{"formula": "amorphous SiO2 with 4.1 OH per nm²", "case": "MoOF4 adsorbed, 1.45 nm² cell, gas at 10 Pa", "xc": "transition-state theory on HSE06-D3(BJ)//r2SCAN+rVV10", "remark": "not checked against measurements; one patch of a glass that a learned potential made; the slab has a lower form", "log10 of the equilibrium fractional coverage by the intact molecule, ignoring reactions (250 °C)": -4.6}
{"formula": "TiN (100), bare", "case": "bis(ethylbenzene)molybdenum adsorbed on a full inhibitor layer of bis(dimethylamino)dimethylsilane (bound by SiMe2(NMe2)2 → SiC4H12N* + C2H6N*; 1.1 per nm²), 1.78 nm² cell, gas at 10 Pa", "xc": "transition-state theory on rev-vdW-DF2//r2SCAN+rVV10", "remark": "not checked against measurements; a structure isn't fully relaxed; with estimated vibrations", "log10 of the equilibrium fractional coverage by the intact molecule, ignoring reactions (250 °C)": -9.1}
{"formula": "clean Ru(0001)", "case": "HfI4 adsorbed on a full inhibitor layer of pyridine (bound by pyridine → pyridine*; 2.5 per nm²), 1.57 nm² cell, gas at 10 Pa", "xc": "transition-state theory on rev-vdW-DF2//r2SCAN+rVV10", "remark": "not checked against measurements; with estimated vibrations", "log10 of the equilibrium fractional coverage by the intact molecule, ignoring reactions (250 °C)": -9.3}
{"formula": "a-HfO2 (6.7 OH/nm²)", "case": "bis(cyclopentadienyl)dimethylhafnium adsorbed on a full inhibitor layer of trimethoxy(propyl)silane (bound by Si(nPr)(OMe)3 + H* → SiC5H13O2* + CH4O; 2.5 per nm²), less one molecule per cell,, 1.19 nm² cell, gas at 10 Pa", "xc": "transition-state theory on optB88-vdW//r2SCAN+rVV10", "remark": "not checked against measurements; one patch of a glass that a learned potential made; with estimated vibrations", "log10 of the equilibrium fractional coverage by the intact molecule, ignoring reactions (250 °C)": -2.5}
{"formula": "clean W(110)", "case": "AlCl3 adsorbed on a full inhibitor layer of butanethiol (bound by BuSH → C4H9* + S* + ½ H2; 2.7 per nm²), 1.48 nm² cell, gas at 10 Pa", "xc": "transition-state theory on optB88-vdW//r2SCAN+rVV10", "remark": "not checked against measurements; the inhibitors move aside, over an unknown barrier; with estimated vibrations", "log10 of the equilibrium fractional coverage by the intact molecule, ignoring reactions (250 °C)": 0.0}
{"formula": "a-Ta2O5 (4.7 OH/nm²)", "case": "H2 adsorbed on a full inhibitor layer of acetic acid (bound by AcOH + OH* → C2H3O2* + H2O; 3.9 per nm²), 1.27 nm² cell, gas at 10 Pa", "xc": "transition-state theory on optB88-vdW//r2SCAN+rVV10", "remark": "r2SCAN+rVV10 missed its lab check on layers' densities and losses; one patch of a glass that a learned potential made; the reference surface relaxed to a lower form; the slab has a lower form", "log10 of the equilibrium fractional coverage by the intact molecule, ignoring reactions (250 °C)": -7.3}
{"formula": "amorphous Si3N4 with 4.3 NH2 and 4.3 NH per 100 Å² of surface", "case": "dicarbonyl(cyclopentadienyl)(ethyl)ruthenium adsorbed, 1.16 nm² cell, gas at 10 Pa", "xc": "transition-state theory on r2SCAN+rVV10", "remark": "not checked against measurements; one patch of a glass that a learned potential made; the slab has a lower form", "log10 of the equilibrium fractional coverage by the intact molecule, ignoring reactions (250 °C)": -6.8}
{"formula": "a-Al2O3 (7.2 OH/nm²)", "case": "Mo(C6H6)2 adsorbed on a full inhibitor layer of (dimethylamino)trimethylsilane (bound by SiMe3(NMe2) + H* → SiC3H9* + C2H7N; 2.7 per nm²), 1.11 nm² cell, gas at 10 Pa", "xc": "transition-state theory on HSE06-D3(BJ)//r2SCAN+rVV10", "remark": "not checked against measurements; a structure isn't fully relaxed; one patch of a glass that a learned potential made; the slab has a lower form; with estimated vibrations", "log10 of the equilibrium fractional coverage by the intact molecule, ignoring reactions (250 °C)": -6.8}
{"formula": "m-ZrO2(-111) hydroxylated with 4.5 bridging OH nm⁻²", "case": "Mo(CO)6 adsorbed, 1.33 nm² cell, gas at 10 Pa", "xc": "transition-state theory on ωB97M-V//r2SCAN+rVV10", "remark": "not checked against measurements", "log10 of the equilibrium fractional coverage by the intact molecule, ignoring reactions (250 °C)": -6.7}
{"formula": "bare Cu(111)", "case": "Hf(NO3)4 adsorbed on a full inhibitor layer of butanethiol (bound by BuSH → C4H9S* + ½ H2; 6.1 per nm²), less one molecule per cell,, 1.48 nm² cell, gas at 10 Pa", "xc": "transition-state theory on optB88-vdW//r2SCAN+rVV10", "remark": "not checked against measurements; the adsorbed precursor is ionized, so this holds only at about one per cell; with estimated vibrations", "log10 of the equilibrium fractional coverage by the intact molecule, ignoring reactions (250 °C)": -2.8}
{"formula": "bare Mo(110)", "case": "MoCl5 adsorbed on a full inhibitor layer of hexanethiol (bound by HexSH → C6H13* + S* + ½ H2; 2.6 per nm²), 1.54 nm² cell, gas at 10 Pa", "xc": "transition-state theory on r2SCAN+rVV10", "remark": "not checked against measurements; the adsorbed precursor is ionized, so this holds only at about one per cell; with estimated vibrations", "log10 of the equilibrium fractional coverage by the intact molecule, ignoring reactions (400 °C)": 0.0}
{"formula": "2×1 reconstruction of the Si0.5Ge0.5 (100) surface terminated with one chlorine per dimerized atom", "case": "BCl3 adsorbed, 1.22 nm² cell, gas at 10 Pa", "xc": "transition-state theory on ωB97M-V//r2SCAN+rVV10", "remark": "not checked against measurements; one random arrangement of the alloy", "log10 of the equilibrium fractional coverage by the intact molecule, ignoring reactions (250 °C)": -9.2}
{"formula": "AlN(0001) with 0.75 ML NH2 + 0.25 ML NH3 on the surface Al atoms", "case": "trimethoxy(propyl)silane adsorbed, 1.00 nm² cell, gas at 10 Pa", "xc": "transition-state theory on ωB97M-V//r2SCAN+rVV10", "remark": "not checked against measurements; the polar slab has an unscreened field", "log10 of the equilibrium fractional coverage by the intact molecule, ignoring reactions (250 °C)": -6.2}